Simulation summary

At the ωB97M-V/C-PCM//B3LYP-D4 level, the wet-etch step in which HF in water breaks the Ge-Sn bond of the GeSn cluster model Ge(OH)₃-SnH₃ (3 further explicit waters, etchant at 1 mol/L, associative path) (remark: this method missed its lab check) shows a Gibbs free energy of the reactant complex relative to the separated reactants at 25 °C of 23.8 kJ/mol, an activation free energy from the separated reactants to the first transition state (Ge–F bond formation) at 25 °C of 57.2 kJ/mol, a free energy of intermediate 1 (adduct) at 25 °C with respect to the separated reactants of 41.5 kJ/mol, a second-intermediate free energy referenced to the free reactants (bond broken, entering group bonded to the centre, 25 °C) of 127.2 kJ/mol, a Gibbs free energy change at 25 °C from the isolated reactants to the third transition state (transfer of hydrogen) of 132.6 kJ/mol and a Gibbs free energy change from the separated reactants to the product complex at 25 °C of 30.0 kJ/mol. According to r2SCAN, Ge on In's site at the coherent twin boundary on (111) in InAs (F-43m) (a rotation twin, charge +1) has a Bader charge on Ge at the site closest to the fault plane of 0.54 e, a shortest interatomic distance from Ge at the site adjacent to the fault plane (closest site) of 2.494 angstrom, a Bader charge of Ge far from the fault of 0.54 e and a dNN(Ge) far from the fault of 2.491 angstrom. At the transition-state theory on ωB97M-V//PBE0-D3(BJ) level, the gas-phase reaction SiH3(NEt2) → SiH(NEt2) + H2 (remark: not checked against measurements) shows a log10[k∞(200 °C)/s⁻¹] of -14.7, a log10[k∞(300 °C)/s⁻¹] of -9.8 and a log10[k∞(400 °C)/s⁻¹] of -6.3. At the PBEsol level, Rh_3 on single-layer WS₂ (lowest form found, unreacted with the surface) (remark: the same calculation in r2SCAN+rVV10 missed its lab check) shows an energy gain per atom on clustering of isolated adatoms (positive if clustering is favorable) of 0.61 eV, an energy required to detach a single atom from the cluster onto the bare surface as an isolated adatom of 1.05 eV, a per-atom energy with the bulk metal as zero of 2.49 eV and an Eb/n relative to isolated gas-phase atoms (positive = bound) of 4.18 eV.